crystal; symmetry; case; functional; result
BaMgO8S2; R-3, No. 148; -1.2% biaxial strain parallel to (10-10); PBEsol; cell volume per atom 12.4 Å^3/atom
Br2GeY2; R-3m, No. 166; -; r²SCAN+D3(BJ); E_form -1.83 eV atom⁻¹